Computed values

## Ga5Sb2P2As (space group No. 6)
PET-MAD-S 1.6 (machine-learned potential) results
mean atomic volume: 24.0 Å3/atom

## TaNbTe5Se3 (space group P1)
PBEsol results
mean atomic volume: 26.2 Å3/atom

## Ba2ZrTiO6 (space group No. 225)
r²SCAN results
mean atomic volume: 13.8 Å3/atom

## AuAl (space group No. 11)
PBE results
mean atomic volume: 17.5 Å3/atom

## Sc2AlIn3N6 (space group No. 10)
PBEsol results
mean atomic volume: 11.4 Å3/atom

## In2Ga3PAs4 (space group I-4m2)
PET-OMat-S (machine-learned potential) results
mean atomic volume: 25.5 Å3/atom

## Cu2NI (space group No. 5)
PET-OMat-S (machine-learned potential) results
mean atomic volume: 20.0 Å3/atom

## TiTaSi4 (space group No. 22)
PBE results
mean atomic volume: 14.5 Å3/atom

## Sb4Se3Te3 (space group C2/m)
PBEsol results
mean atomic volume: 28.9 Å3/atom

## Zn3CdS4 (space group P-43m)
PET-OMAD-S+D3(BJ) (machine-learned potential) results
mean atomic volume: 19.9 Å3/atom

## GeSi2N4 (space group No. 9)
GFN1-xTB (tight binding) results
mean atomic volume: 10.9 Å3/atom

## tetralithium silicate (space group No. 63)
PBEsol results
mean atomic volume: 9.0 Å3/atom